Computed values

crystal  space group  case  functional  remark  result
Rb3NaW2O8 (rubidium sodium tungsten oxide)  P-3m1  P on the O site (P_O) (2-fold site), 1 in every 16 substituted  r2SCAN+D3(BJ)-ATM  -  theoretical widest gap near the Fermi level 2.195 eV; theoretical gap between filled and empty levels 0.722 eV
Sr2IrGa2  C2/m  -  PBEsol  without LO-TO splitting  highest zone-center phonon 204 cm⁻¹
L12 MnPt3  Pm-3m  Ga on the Mn site (Ga_Mn), 1 in every 8 substituted  PBEsol+DMFT  -  largest lasting moment of a d shell in the paramagnet 3.956 μB; largest instantaneous moment of a d shell 4.062 μB
W4Se5Te3  Cm  -  MACE-MPA-0+D3(BJ) (machine-learned potential)  -  shear modulus (Hill average) 35.77 GPa; Young's modulus (Hill average) 90.70 GPa; Poisson's ratio (Hill average) 0.268
V2Pd3  I4/mmm  (110) surface, 5.7 Å film  PBEsol  -  work function 4.71 eV
Zr3Te2 (zirconium telluride)  I4/mmm  -  BEEF-vdW  -  density of states within about 0.4 eV of the Fermi level 0.780 states/eV per atom
beta-AgGaO2  -  (100)-oriented surface, 5.5 Å thick film  PBEsol  -  ionization energy 5.83 eV
rock-salt TaC  Fm-3m  -  TM  -  density of states within about 0.4 eV of the Fermi level 0.311 states/eV per atom
Ti3NbC2N2  R3m  (11-20)-oriented surface, 6.1 Å thick film  PBEsol  -  surface energy 3.28 J/m²
La3Ni4Ga2 intermetallic  C2/m  Al on the Ga site (Al_Ga), 1 in every 6 substituted  LDA  doubtful: it includes the strain energy of another functional's geometry  substitution energy 0.17 eV
In7As2Sb5  P1  -  HSE06  -  theoretical widest gap near the Fermi level 0.245 eV; theoretical gap between filled and empty levels 0.245 eV
CoSbS3  C2/m  freestanding sheet, 1-layer  rev-vdW-DF2  doubtful: the gap is so narrow that the bands may be inverted  electron effective mass 1.34 electron masses
HfCu8In3 intermetallic  P1  neutral Cu-on-In antisite (Cu_In) (next to 12 Cu and 4 In), 36-atom supercell, elemental reference states  r2SCAN+SOC  doubtful: it includes the strain energy of another functional's geometry  formation energy 0.20 eV
K2AgVCl6  P-3m1  (10-10) surface, 17.8 Å film  r2SCAN  doubtful: the reference from which the result counts may be unsound  surface energy 0.00 J/m²
PbB2Se4  I422  Bi substituting for Se, 1 in 16  r2SCAN  -  lattice constant a 7.591 Å; lattice constant c 5.548 Å; mean distance from the doped site to its 2 nearest neighbours 2.383 Å; change in volume per atom 2.170 %
CuInSn  F-43m  -  optPBE-vdW  -  density of states within about 0.4 eV of the Fermi level 0.384 states/eV per atom
Pd2Au8Al intermetallic  C2/m  (100)-oriented surface, 20.7 Å thick film  HSE06  -  theoretical band gap 0.00 eV
Ba3Pt4Zn7  P-1  neutral Zn-on-Pt antisite (7-fold site), 28-atom cell  HSE06  -  density of states within about 0.4 eV of the Fermi level 0.371 states/eV per atom
TaCoNiSi3  R3m  Au substituting for Co, 1 in 4  r2SCAN  doubtful: the average over energy may be far from the value at the Fermi level itself, and can even change the other way  density of states within about 0.4 eV of the Fermi level 0.301 states/eV per atom
Pd4Cu3As (palladium copper arsenide)  I4/mmm  neutral vacancy on the Cu sublattice (V_Cu) (next to 4 As, 2 Cu and 8 Pd), 32-atom supercell, elemental reference states  r2SCAN+SOC  doubtful: it includes the strain energy of another functional's geometry  formation energy 0.15 eV
LaCu2F6 (lanthanum copper fluoride)  C2/m  -  PBEsol  -  density of states within about 0.2 eV of the Fermi level 0.304 states/eV per atom; spin polarisation near the Fermi level -100 %; shear modulus (Hill average) 14.55 GPa; Young's modulus (Hill average) 39.66 GPa; largest spin moment on one atom 0.411 μB; Poisson's ratio (Hill average) 0.362
FeBi2F8 (iron bismuth fluoride)  C2/m  -  HSE06  -  volume 14.9 Å³ per atom
CaHfO3 (calcium hafnium oxide)  R-3  (10-11)-oriented surface, 9.1 Å thick film  HSEsol  -  ionization energy 6.17 eV
Pd4Ag5  C2/m  In substituting for Pd (next to 8 Ag and 4 Pd), 1 in 16  r2SCAN+SOC  doubtful: it includes the strain energy of another functional's geometry  substitution energy -0.94 eV
Sr3Pb5O8 (strontium lead oxide)  Cm  -  HSE06  doubtful: it includes the strain energy of another functional's geometry  energy of mixing from PbO and SrO in the Pbcm structure 50.00 meV/atom
ZrSe3 (zirconium selenide)  P21/m  Li on the Se site (Li_Se) (site 2 of 3), 1 in every 24 substituted  r2SCAN+D3(BJ)-ATM  doubtful: it includes the strain energy of another functional's geometry  substitution energy -1.28 eV
HfPd3Ga2 intermetallic  P-3m1  Cd on the Pd site (Cd_Pd) (next to 7 Ga, 1 Hf and 6 Pd), 1 in every 18 substituted  r2SCAN  -  substitution energy 1.43 eV
LaIrPdGa2  P4/nmm  -  MS0  -  theoretical band gap 0.00 eV
BaTi5O11 (barium titanium oxide)  P21/c  -  PBEsol  -  theoretical widest gap near the Fermi level 2.710 eV; theoretical gap between filled and empty levels 2.710 eV
TiNb3C2N2  I4/mmm  neutral C-on-N antisite, 32-atom cell, from the pure elements  OFR2  doubtful: it includes the strain energy of another functional's geometry  formation energy 1.15 eV
FeTaTe3 (iron tantalum telluride)  P21/m  -  LDA  -  density of states within about 0.2 eV of the Fermi level 0.545 states/eV per atom; spin polarisation near the Fermi level 12.31 %; largest spin moment on one atom 1.866 μB
Cu2Al3 intermetallic  P-3m1  -  LAK  -  density of states within about 0.4 eV of the Fermi level 0.222 states/eV per atom